Calculated properties

crystal & space group & case & functional & remark & result \\
\hline
non-crystalline In-Ga oxide of metal composition In:Ga = 2:1 & - & Ga atom (bonded to 4 O; 3.52 Å from the defect) at an O vacancy holding one H (charge +1; as H on metal; the missing O was bonded to 1 In and 2 Ga; nearest metals Ga at 1.9 Å, Ga at 2.5 Å, In at 2.6 Å, In at 2.9 Å and Ga at 3.6 Å) & HSE06 on r2SCAN geometries & such values missed their lab check; a learned potential made the glass & ⁷¹Ga quadrupole coupling C_Q (eQV_zz/h) 16.7 MHz \\
breaking of the Si-N bond in a cluster model of SiCN, SiF$_{3}$-N(CH$_{3}$)SiH$_{3}$, on reaction with F⁻ in the aqueous phase & - & associative pathway, 3 additional explicit waters, etchant concentration 1 mol/L & ωB97M-V/SMD//B3LYP-D4 & this method missed its lab check; ωB97M-V's Si-N barriers are far below those from measured etch rates & Gibbs free energy barrier at 25 °C (largest rise from the reactants or any preceding minimum) 36.4 kJ mol⁻¹; log10 of the per-bond transition state theory rate in s⁻¹ at 25 °C in 1 M etchant 6.4 \\
reaction MoH2Cp2(g) + 2 SiH3CH3(g) → MoSi2(s) + 12/5 CpH(g) + 24/5 H2(g) & - & - & ωB97M-V with measured sublimation enthalpies and rev-vdW-DF2's formation energy of the solid & this method missed its lab check & Δ$_{r}$H(298 K) -0.26 eV \\
gas-phase ligand exchange Ru(Me-amd)2(CO)2 + SiH2I2 → Ru(Me-amd)I(CO)2 + SiH2IN(C(CH3)(NCH3))(CH3) & - & Me-amd: N,N'-dimethylacetamidinate & transition-state theory with Eckart tunneling on r2SCAN-D4//ωB97X-D3(BJ) & not checked against measurements; overstated, as the saddle lies below the reactants & decadic logarithm of the reaction rate constant in cm³ per molecule per second at 100 °C in the high-pressure limit -18.4; decadic logarithm of the reaction rate constant in cm³ per molecule per second at 200 °C in the high-pressure limit -18.1; decadic logarithm of the reaction rate constant in cm³ per molecule per second at 300 °C in the high-pressure limit -17.9; decadic logarithm of the reaction rate constant in cm³ per molecule per second at 400 °C in the high-pressure limit -17.8 \\
zinc-blende GaAs & F-43m & interstitial Ti, charge +2, spin 1, about C3v symmetry, nucleus: Ga with 4 As at 2.44 to 2.46 Å, 6.21 Å from the atom with the most spin, mean of 3 alike & r2SCAN on HSE06 geometries & - & spin density integrated over the atom's Voronoi cell 0.001 electrons \\
Al_5 cluster on TiN(111) with F at 100% of the next-layer N sites & - & - & r2SCAN+rVV10 & an idealized termination; this method missed its lab check; reactions weren't searched for, so a lower one may exist & energy of the surface-bond-breaking configuration relative to the lowest-energy intact configuration -4.76 eV \\
InAs & F-43m & under a constant hydrostatic pressure of 4 GPa, in shear on (111) along [11-2], other stresses relaxed, stress and strain counted from the hydrostatic state & RPBE & - & true (Cauchy) shear stress when sheared by 1.4% 0.26 GPa; true (Cauchy) shear stress when sheared by 3.5% 0.64 GPa; true (Cauchy) shear stress when sheared by 7% 1.19 GPa; true (Cauchy) shear stress when sheared by 10.5% 1.64 GPa; true (Cauchy) shear stress when sheared by 14% 2.01 GPa; true (Cauchy) shear stress when sheared by 17.5% 2.30 GPa \\
HfSiO$_{4}$ & I4$_{1}$/amd & ($\mathrm{F_{O}}$ + $\mathrm{B_{Si}}$) complex, charge -1, spin 1/2, about Cs symmetry, nucleus: F with 2 Hf at 2.06 to 2.18 Å, part of the defect, 2.64 Å from the atom with the most spin & r2SCAN on HSE06 geometries & this charge is never the stable one; in a test radical the isotropic part was over 25% off the all-electron value & ¹⁹F isotropic hyperfine interaction A$_{iso}$ -1.94 MHz; ¹⁹F dipolar hyperfine coupling T (A∥ = A$_{iso}$ + 2T) 1.54 MHz \\
B_Si at the coincidence interface of tetragonal MoSi$_{2}$(110) with 3C-SiC(111) terminated by Si & - & substituting on the most open Si site, one solute atom per 0.71 nm², matched at 4:9 surface cells, rotated by 0.1°, SiC strained by -2% and -2.3% & r2SCAN & not checked against measurements; an idealized interface, with no sites tried inside the SiC; the solute relaxes over 1 Å off that site & solute binding energy relative to a substitutional site in bulk MoSi$_{2}$, negative if bound 0.22 eV \\
dissociation of gaseous BCl$_{2}$(NiPr$_{2}$) into BCl$_{2}$ and NiPr$_{2}$ & - & - & B2GP-PLYP-D3(BJ)//ωB97X-D3(BJ) & not checked against measurements & bond dissociation energy D_0 5.21 eV \\
hexafluoroacetylacetone (enol) adsorbed on hydroxylated monoclinic HfO2(-111), with 2.3 terminal OH, 2.3 bridging OH and 2.3 H2O per nm² & - & coverage 0.76 per nm², intact & r2SCAN+rVV10 & not checked against measurements; at best metastable, as a reacted form is lower in r2SCAN+rVV10; a bond of the surface opens & E$_{ads}$ (negative for stable adsorption) -0.93 eV \\
amorphous In-Ga-Zn-O (In:Ga:Zn = 3:1:2) & - & O atom (bonded to 3 In and 1 Zn; 3.63 Å from the defect) at interstitial H (charge +1; as a hydroxyl; nearest metals Zn at 2.5 Å, In at 2.5 Å, In at 2.8 Å, In at 2.9 Å and Ga at 2.9 Å) & r2SCAN & such values missed their lab check; a learned potential made the glass & nuclear quadrupole coupling constant C_Q of ¹⁷O -1.49 MHz; asymmetry parameter of the nuclear quadrupole interaction 0.85 \\
TS of the ligand exchange TiH$_{3}$F(g) + SiH$_{4}$(g) → TiH$_{4}$(g) + SiH$_{3}$F(g) & - & singlet-state reaction & ωB97X-D3(BJ) & - & magnitude of ν$_{imag}$ 236 cm^-1; titanium–silicon interatomic distance for the additional bond joining the reactants 2.91 Å; MBO(Ti–Si) for the additional bond between reactants 1 and 2 0.22; q$_{Hirshfeld}$ (first reactant fragment) -0.02 e \\
reaction Al(C2H5)3* → Al(C2H5)2* + C2H5* on Al/Sc-terminated Al3Sc(111) precovered with 2.5 (MeCp) per nm² & - & A = 2.03 nm² & rev-vdW-DF2 & the layer rearranges into a higher form than its reference, and a lower one may exist; may include a further rebuilding of the surface & length of the breaking Al-C bond in the transition state 2.50 Å; TS imaginary mode frequency with a frozen slab (absolute value) 71 cm^-1; total net Bader charge of the adsorbed species in the TS geometry -0.80 e; zero-point vibrational energy correction to the forward reaction barrier 0.01 eV \\
the gas-phase ligand exchange Ni(CH2CHCH2)Cp + SiH(CH3)3 → NiHCp + Si(CH2CHCH2)(CH3)3 & - & - & PBE0-D3(BJ)//ωB97X-D3(BJ) & not checked against measurements; part of the path wasn't followed, so the barrier may be higher & 298 K activation enthalpy for the singlet channel measured from the separated-reactant asymptote 104.2 kJ mol⁻¹ \\
Si(100)-(2×1):H with one H bonded to each Si of every dimer & - & gain peak (mostly the antisymmetric C-H stretch of CH3 bonded to O) in the infrared difference spectrum (after less before, reacting groups only, field normal to the surface, 20 cm-1 line width) of the step Si-H* + Si(nPr)(OMe)3 → Si-Si(nPr)(OMe)2* + MeOH, simulation cell of 1.2 nm² & r2SCAN+rVV10 & the product may have lower forms & harmonic normal-mode frequency 3042 cm^-1 \\
perovskite-type CaTiO$_{3}$ in which sodium replaces 2 of the calcium atoms and tantalum replaces 2 of the titanium atoms in 8 formula units & - & single stress-free SQS, space group P1, pseudocubic axes a ≤ b ≤ c, single-domain response at 0 K and constant strain & PBEsol & the same calculation in r2SCAN+rVV10 missed its lab check; the perovskite cell's tilts and polarity may come from its cation order; a very soft mode makes the permittivity uncertain along one axis; the cell is polar, so this may be a frozen ferroelectric's response; r2SCAN+rVV10 overestimates undoped CaTiO3's permittivity & lowest principal static k-value 56.5; intermediate principal static relative permittivity 177; max. principal static k-value 313 \\
reactant-side complex (gas-phase ligand exchange, WOF$_{4}$ + SiH$_{2}$I$_{2}$ → WOF$_{3}$I + SiH$_{2}$FI) & - & in the singlet electronic state & ωB97X-D3(BJ) & - & entropy relative to the separated reactants at 298 K and 1 bar -154.1 J/(mol K); q$_{Hirshfeld}$ (first reactant fragment) -0.16 e \\
gaseous BCl2(NH2) & - & name: aminodichloroborane & binary-encounter-Bethe (BEB) theory on G0W0 levels//ωB97X-D3(BJ) & not checked against measurements & position of the maximum in the electron ionisation cross-section 72 eV \\
RuAl & Pm-3m & Br trapped at a vacancy of Al, Br next to 8 Ru and 6 Al, including the vacancy's formation, Br taken from Br2 gas, removed Al referred to the pure element & r2SCAN+rVV10 on rescaled r2SCAN geometries & not checked against measurements & solution energy E$_{sol}$ excluding zero-point energy 4.08 eV; heat of solution with the ZPE correction calculated in r2SCAN 4.10 eV \\
gaseous SbHBr2 & - & name: dibromohydridoantimony & binary-encounter-Bethe (BEB) theory on Hartree-Fock orbitals with an ωB97M-V threshold & this method missed its lab check & peak total electron-impact ionisation cross-section 12.7 Å² \\
baddeleyite (ZrO$_{2}$) & - & ($\mathrm{V_{O}}$ + $\mathrm{Y_{Zr}}$) complex, charge state +1, at the O site coordinated by 3 Zr at 2.05–2.16 Å & r2SCAN & such values missed their lab check & initial-state O 1s core-level binding energy shift relative to the pristine crystal for an atom 3.1 Å from the defect center (higher value of 2 inequivalent site types at that distance) 0.21 eV; initial-state O 1s core-level binding energy shift relative to pristine bulk for an atom 3.2 Å from the defect center (3rd highest value among 3 inequivalent site types at that distance) -0.01 eV; oxygen 1s initial-state chemical shift in binding energy, referenced to the perfect lattice, for the atom with the 2nd highest value among 3 distinct kinds lying 3.2 Å from the centre of the defect 0.37 eV; initial-state O 1s BE shift vs. pristine bulk (one atom at 3.2 Å from the defect center, highest-valued of 3 distinct environments there) 0.68 eV; initial-state O 1s BE shift vs. pristine bulk (one atom, 3.3 Å from defect center) 0.18 eV; initial-state O 1s BE shift vs. pristine bulk (one atom, 4.1 Å from defect center) 0.18 eV \\
GaN & P6$_{3}$mc & N PKA, WZ, PKA coordinated by 4 Ga, 192 atoms, 0 K, [0.19 0.81 -1 0.17] recoil, 14° to a PKA→bonded neighbor vector, impact parameter b = 0.5 Å for Ga 1.9 Å downrange, single run, E$_{PKA}$ = 20.6 eV & r2SCAN molecular dynamics & - & primary knock-on atom (PKA) kinetic energy E$_{k}$ at a simulation time of 2.67 fs 17.39 eV; primary knock-on atom (PKA) kinetic energy E$_{k}$ at a simulation time of 4.02 fs 11.86 eV; primary knock-on atom (PKA) kinetic energy E$_{k}$ at a simulation time of 5.44 fs 4.80 eV; primary knock-on atom (PKA) kinetic energy E$_{k}$ at a simulation time of 8.08 fs 4.98 eV; primary knock-on atom (PKA) kinetic energy E$_{k}$ at a simulation time of 11.95 fs 10.67 eV; primary knock-on atom (PKA) kinetic energy E$_{k}$ at a simulation time of 17.55 fs 7.36 eV \\
non-crystalline Ga-Zn oxide of metal composition Ga:Zn = 5:1 & - & O atom (bonded to 3 Ga; 2.66 Å from the defect) (the lower in coupling of 2 such) at an O vacancy holding two H (charge 0; as two H on metals; the missing O was bonded to 3 Ga; nearest metals Ga at 1.7 Å, Ga at 1.9 Å, Ga at 2.3 Å, Ga at 3.3 Å and Ga at 3.4 Å) & LAK on r2SCAN geometries & such values missed their lab check; a learned potential made the glass & nuclear quadrupole coupling constant C_Q of ¹⁷O 3.82 MHz \\